First-principles data

r²SCAN+rVV10 predicts that a freestanding (111)-oriented monoclinic Hf₀.₅Zr₀.₅O₂ (P21/c) thin film with a thickness of 5 cation layers (alternating Hf/Zr planes, under +3% in-plane biaxial strain, no adsorbates) (remark: the same calculation in HSE06 missed its lab check; the k-mesh can miss a band edge) has a depth of the bulk valence band maximum below the average of the two surface vacuum levels of 7.07 eV.

HSE06 on r²SCAN+rVV10 geometries predicts that the 5-cation-layer rutile (P42/mnm) SnO₂(001) slab in vacuum (without adsorbed species) (remark: not checked against measurements; the k-mesh can miss a band edge) has an E_vac − E_VBM averaged over both surfaces of 7.49 eV, an average electron affinity (EA) of the top and bottom surfaces of 5.27 eV and a theoretical bandgap energy (counting any surface states) of 2.2 eV.

HSE06 on r²SCAN+rVV10 geometries predicts that a free-standing (010) film of 6 cation layers cut from monoclinic (P21/c) ZrO2 (at -3% biaxial strain, bare) (remark: not checked against measurements; the k-mesh can miss a band edge) has an E_vac − E_VBM averaged over both surfaces of 9.11 eV, an average electron affinity (EA) of the top and bottom surfaces of 4.02 eV and a theoretical bandgap energy (counting any surface states) of 5.1 eV.

r²SCAN+rVV10 gives an unsupported (110) nanosheet comprising 4 cationic layers of t-HfO₂ (P42/nmc) (Miller indices referred to a 3.6 × 3.6 × 5.2 Å cell, 2 H₂O adsorbed per 26 Å² surface cell on each side) (remark: the same calculation in HSE06 missed its lab check; sensitive to the arrangement of H; the k-mesh can miss a band edge) a depth of the bulk valence band maximum below the average of the two surface vacuum levels of 5.83 eV.

one-shot HSE06 on r²SCAN+rVV10 orbitals and geometries gives a free-standing α-Al₂O₃(0001) slab (corundum, R3̄c) with 8 cation layers (Miller indices referred to a 4.8 × 4.8 × 13.0 Å cell, 3 H₂O adsorbed per 20 Å² surface cell on each side) (remark: this method missed its lab check; sensitive to the arrangement of H; the k-mesh can miss a band edge) a depth of the bulk valence band maximum below the average of the two surface vacuum levels of 6.51 eV.

r²SCAN+rVV10 predicts that a free-standing (001) film of 7 cation layers cut from rutile (P42/mnm) GeO2 (bare) (remark: not checked against measurements; the k-mesh can miss a band edge) has an E_vac − E_VBM averaged over both surfaces of 7.25 eV, an average electron affinity (EA) of the top and bottom surfaces of 5.93 eV and a theoretical bandgap energy (counting any surface states) of 1.3 eV.

HSE06 on r²SCAN+rVV10 geometries gives a free-standing wurtzite (P6_3mc) ZnO(0001) slab with 3 cation layers (2×2 supercell, 2 OH⁻ adsorbed on the positive surface and as many H⁺ on the negative surface per 36 Å² cell) (remark: not checked against measurements; sensitive to the arrangement of H; the k-mesh can miss a band edge) an IE (positive polar face) of 4.93 eV, an ionisation energy at the polarisation's negative face of 5.87 eV, an EA (positive polar face) of 2.05 eV, a χ (P⁻ surface) of 2.99 eV and a theoretical bandgap energy (counting any surface states) of 2.9 eV.

HSE06 on r²SCAN+rVV10 geometries gives a substrate-free brookite-type TiO₂ film ((001) orientation, 4 cation layers) (pristine surface, indexed using lattice parameters 9.2, 5.4 and 5.1 Å) (remark: this method missed its lab check; the k-mesh can miss a band edge) a depth of the bulk valence band maximum below the average of the two surface vacuum levels of 8.16 eV.